{"compound": "F₃ISn₂", "space_group": "C222₁, No. 20", "method": "r2SCAN meta-GGA", "remark": "without LO-TO splitting", "highest optical phonon frequency at Γ [cm-1]": 389}
{"compound": "AgGaSeTe", "space_group": "I2₁2₁2₁, No. 24", "system": "n-type carriers", "method": "r2SCAN + SOC", "remark": "The undoped crystal's own electrons and holes change the coefficient by 10 μV/K or more up to 10¹⁸ per cm³ at 900 K, and the second set's often at heavier doping and lower temperature too. Those values hang on the gap, and on giving electrons and holes the same relaxation time. r2SCAN usually makes a gap too narrow. HSE06 gives these bands a gap of 1.18 eV", "thermopower S with 1e+18 carriers/cm³ at 600 K [uV/K]": -288, "thermopower S with 1e+19 carriers/cm³ at 600 K [uV/K]": -124, "thermopower S with 1e+20 carriers/cm³ at 600 K [uV/K]": -47}
{"compound": "O₁₁SrTa₄", "space_group": "P6₃22, No. 182", "system": "inner-shell 3d electrons of Sr atoms, reference: strontium, in space group 225", "method": "r2SCAN meta-GGA", "electron binding energy with the valence band edge Ev taken as zero [eV]": 130.40, "core-level shift [eV]": -3.80, "initial-state term of the binding energy shift ΔEB [eV]": -5.53, "final-state contribution to the core-level shift [eV]": 1.73}
{"compound": "S₆ScY₃", "space_group": "P2₁/m, No. 11", "method": "r2SCAN meta-GGA", "per-axis rms displacement of Y atoms from equilibrium at 298 K [Å]": 0.084, "per-axis rms displacement of Sc atoms from equilibrium at 298 K [Å]": 0.088, "per-axis rms displacement of S atoms from equilibrium at 298 K [Å]": 0.085}
{"compound": "AsCuTe₃", "space_group": "Cmc2₁, No. 36", "system": "T/K = 300", "method": "r2SCAN+rVV10", "frequency at which the normalised accumulated lattice thermal conductivity for 100 nm crystallites reaches 50% [cm-1]": 37, "frequency at which the normalised accumulated lattice thermal conductivity for 100 nm crystallites reaches 90% [cm-1]": 95}
{"compound": "O₆Sb₂W", "space_group": "P1̄, No. 2", "method": "r2SCAN + SOC", "undoped Seebeck coefficient α at 900 K (scattering rate ∝ DOS) [uV/K]": -925}
{"compound": "Ta2O5", "space_group": "C2/m", "system": "holes", "method": "r2SCAN + SOC", "highest power factor normalised by the relaxation time at 300 K [×10¹⁰ W/(m K² s)]": 12, "highest power factor normalised by the relaxation time at 600 K [×10¹⁰ W/(m K² s)]": 31, "highest power factor normalised by the relaxation time at 900 K [×10¹⁰ W/(m K² s)]": 47}
{"compound": "3R-molybdenum sulfide selenide", "space_group": "R3m, No. 160", "method": "r2SCAN+rVV10", "rms thermal displacement of Mo atoms parallel to c at 298 K [Å]": 0.079, "rms displacement of Mo perpendicular to c at 298 K [Å]": 0.061, "rms thermal displacement of Se atoms parallel to c at 298 K [Å]": 0.082, "rms displacement of Se perpendicular to c at 298 K [Å]": 0.072, "rms thermal displacement of S atoms parallel to c at 298 K [Å]": 0.082, "rms displacement of S perpendicular to c at 298 K [Å]": 0.075}
{"compound": "barium zinc fluoride", "space_group": "Cmc2₁, No. 36", "system": "hole carriers", "method": "HSE06 + SOC", "thermopower S with 1e+18 carriers/cm³ at 600 K [uV/K]": 848, "thermopower S with 1e+19 carriers/cm³ at 600 K [uV/K]": 650, "thermopower S with 1e+20 carriers/cm³ at 600 K [uV/K]": 451, "thermopower S with 1e+21 carriers/cm³ at 600 K [uV/K]": 251}
{"compound": "BaBi2F8", "space_group": "C2/m", "method": "r2SCAN meta-GGA", "static dielectric constant ε0": 28.5}
{"compound": "O₃PtSr", "space_group": "Cmcm, No. 63", "system": "T/K = 300", "method": "r2SCAN meta-GGA", "percentage ratio of third-order to harmonic forces under classical thermal sampling": 14, "% of heat-carrying phonon scattering from 4ph processes": 5, "percentage contribution of tunneling to thermal conductivity": 1}
{"compound": "Mg₃O₇Sn₂", "space_group": "Cmc2₁, No. 36", "system": "hole carriers", "method": "r2SCAN + SOC", "remark": "The holes are so heavy that they may hop rather than move in bands, which the calculation assumes", "highest power factor normalised by the relaxation time at 300 K [×10¹⁰ W/(m K² s)]": 12, "highest power factor normalised by the relaxation time at 600 K [×10¹⁰ W/(m K² s)]": 14, "highest power factor normalised by the relaxation time at 900 K [×10¹⁰ W/(m K² s)]": 14}
{"compound": "Cu2RhF6", "space_group": "Pnnm", "system": "at 300 K", "method": "r2SCAN meta-GGA", "phonon thermal conductivity along the a axis [W/m·K]": 1.5, "b-axis lattice thermal conductivity [W/m·K]": 2.4, "c-axis lattice thermal conductivity [W/m·K]": 3.0}
{"compound": "ammonium beryllium phosphate", "space_group": "Pna2₁, No. 33", "method": "r2SCAN meta-GGA", "static dielectric constant ε0": 6.6}
{"compound": "S₆V₅", "space_group": "P3̄1c, No. 163", "system": "T/K = 300", "method": "r2SCAN meta-GGA", "κph [W/m·K]": 9.9, "monoisotopic lattice thermal conductivity [W/m·K]": 9.9, "lattice thermal conductivity at a grain size of 100 nm [W/m·K]": 5.9, "lattice thermal diffusivity αL [mm²/s]": 4.4, "volumetric heat capacity at constant volume [MJ/(m³ K)]": 2.24, "anharmonic linewidth/frequency (heat-capacity-weighted, %)": 0.81}
{"compound": "AgCuIn₂S₄", "space_group": "I4̄2m, No. 121", "method": "r2SCAN meta-GGA", "maximum e33 over all directions [C/m²]": 0.31, "maximum d33 over all directions [pC/N]": 5.2, "maximum piezoelectric strain constant in shear [pC/N]": 10.2, "magnitude of the piezoelectric charge constant under hydrostatic pressure [pC/N]": 0.0, "maximum longitudinal piezoelectric voltage coefficient [mV m/N]": 49.3, "max. coupling kt² [%]": 0.9}